| Compound | Symmetry | Case | Functional | Remark | Surface energy [J/m2] |
|---|---|---|---|---|---|
| Ti2BN | Cmcm | (001) surface, 6.0 Å film | HSE06 | doubtful: it includes the strain energy of another functional's geometry | 3.04 |
| PtSeSn | Pca21, #29 | (100) surface plane, slab thickness = 12.5 Å | PET-OMat-S (machine-learned potential) | - | 0.79 |
| Ag4Sc5Zn | P4/mmm, #123 | (101) surface plane, slab thickness = 9.9 Å | SOGGA | doubtful: it includes the strain energy of another functional's geometry | 1.64 |
| Ca3Pt4Si2 | C2/m, #12 | (010) surface plane, slab thickness = 8.5 Å | rMS-RPBEl | doubtful: it includes the strain energy of another functional's geometry | 1.06 |
| EuTl3 | Pm-3m | (111) surface, 8.2 Å film | LDA | doubtful: it includes the strain energy of another functional's geometry | 0.71 |
| ZnMoO4 | P2/c | (001) surface, 4.9 Å film | HSE06 | - | 0.30 |
| LaMg8Sb6 | R-3, #148 | (10-11) surface plane, slab thickness = 13.3 Å | r²SCAN+SOC | doubtful: it includes the strain energy of another functional's geometry | 0.63 |
| B2CIr2La | I4/mmm, #139 | (100) surface plane, slab thickness = 9.6 Å | r²SCAN | - | 2.09 |
| C2CuNa | P4/mmm, #123 | (110) surface plane, slab thickness = 10.5 Å | MACE-MPA-0 (machine-learned potential) | - | 0.37 |
| ClO3PbV | Pnma, #62 | (001) surface plane, slab thickness = 10.7 Å | r²SCAN+rVV10 | - | 0.39 |
| Au2InSr | P63/mmc, #194 | (10-10) surface plane, slab thickness = 4.1 Å | HSE06 | doubtful: it includes the strain energy of another functional's geometry | 0.85 |
| GeIrLa | P213, #198 | (001) surface plane, slab thickness = 9.7 Å | r²SCAN+D3(BJ)-ATM | - | 1.47 |
| dichromium carbide | R-3m, #166 | (11-20) surface plane, slab thickness = 5.5 Å | HSE06 | doubtful: it includes the strain energy of another functional's geometry | 3.55 |
| InGa5N6 | C2 | (100) surface, 14.6 Å film | r²SCAN | - | 1.91 |
| Ga5Zr3 | Cmcm, #63 | (110) surface plane, slab thickness = 11.0 Å | PET-OMAD-S (machine-learned potential) | - | 1.63 |
| CdO6SnW | P42nm, #102 | (100) surface plane, slab thickness = 9.7 Å | HISS | doubtful: it includes the strain energy of another functional's geometry | 0.92 |